DFT results

| formula | space group | system | method | remark | result |
|---|---|---|---|---|---|
| US2O9 | No. 2 | neutral Cu_i, periodic cell with 24 atoms | PBEsol | - | calculated largest energy gap near the Fermi level 0.721 eV; calculated energy separation between the highest filled and lowest empty states 0.022 eV |
| hollandite KCr4O8 | - | neutral N_i, periodic cell with 26 atoms | HSEsol | - | total spin magnetic moment of the cell 17 μB; maximum spin magnetic moment on a single atom 2.246 μB |
| Mn2NiO8 | P-3 | sheet, 1 layer | HISS | - | total magnetic moment per atom 0.18 μB per atom |
| PdNi2S4 | I41/amd | Zn substituting for Ni, 1 in 8 | AM05 | - | electronic density of states near the Fermi level (within about 0.4 eV) 0.546 states/eV per atom |
| FeRuAl6 | No. 31 | - | HSE06 | doubtful: two programs disagree under PBEsol | extinction coefficient k at 589 nm 1.223; index of refraction at 193 nm 1.639 |
| Mg2HgZnSe4 | No. 121 | - | r²SCAN | doubtful: it includes the strain energy of another functional's geometry | E_form -1.00 eV/atom |
| BaRuPtO6 | No. 149 | (11-20) face, film thickness 7.9 Å | r2SCAN+rVV10 | - | total magnetic moment per atom 0.22 μB per atom |
| Zr3PtPd2Al3 | No. 189 | (10-10) face, film thickness 17.9 Å | r2SCAN+SOC | - | surface energy σ 1.98 J/m2 |